Simulation summary

## monoclinic ZrTi$_3$O$_8$ [P2/m], (100) in-plane biaxial strain of +1.5%
GFN1-xTB (tight binding) results
harmonic average of the effective mass of holes over crystal directions: 0.904 mₑ
E$_{strain}$: 3.324 meV atom⁻¹
mean in-plane stress σ$_∥$ (positive = tensile): 3.591 GPa

## beta-quartz GeO2 [P6222]
r2SCAN results
remark: doubtful
harmonic average of the effective mass of holes over crystal directions: 3.517 mₑ

## orthorhombic bismuth telluride bromide (BiTeBr) [Pnma]
r2SCAN+D3(BJ) results
harmonic average of the effective mass of holes over crystal directions: 1.573 mₑ

## hexagonal InB$_5$N$_6$ [P-62m], under 6 GPa
rev-vdW-DF2 results
remark: doubtful
harmonic average of the effective mass of holes over crystal directions: 0.745 mₑ

## ScGe2SbTe5 [P3m1], +2.4% biaxial strain in the (0001) plane, other dimensions held
rev-vdW-DF2 results
harmonic average of the effective mass of holes over crystal directions: 0.193 mₑ
E$_{strain}$: 9.847 meV atom⁻¹
mean in-plane stress σ$_∥$ (positive = tensile): 2.181 GPa

## monoclinic In$_2$ScAlN$_4$ [Pm]
PBEsol results
remark: doubtful
harmonic average of the effective mass of holes over crystal directions: 0.386 mₑ

## GeSi2N4 [R3m], at 4 GPa
r2SCAN results
harmonic average of the effective mass of holes over crystal directions: 0.841 mₑ

## orthorhombic CdZn$_2$SnSe$_2$Te$_2$ [Cmm2]
PBE results
harmonic average of the effective mass of holes over crystal directions: 0.635 mₑ

## GeSi7 [R3m]
PBEsol results
harmonic average of the effective mass of holes over crystal directions: 0.201 mₑ

## rhombohedral Ti$_2$Pt$_2$GeSi [R3m], (0001) in-plane biaxial strain of -0.8%
PBE results
harmonic average of the effective mass of holes over crystal directions: 0.696 mₑ
E$_{strain}$: 2.379 meV atom⁻¹
mean in-plane stress σ$_∥$ (positive = tensile): -2.412 GPa

## wurtzite boron phosphide, (0001) in-plane biaxial strain of -0.5%
LDA results
harmonic average of the effective mass of holes over crystal directions: 0.376 mₑ
E$_{strain}$: 0.874 meV atom⁻¹
mean in-plane stress σ$_∥$ (positive = tensile): -2.492 GPa

## cubic barium tin oxide
GLLB-SC results
remark: doubtful
harmonic average of the effective mass of holes over crystal directions: 1.259 mₑ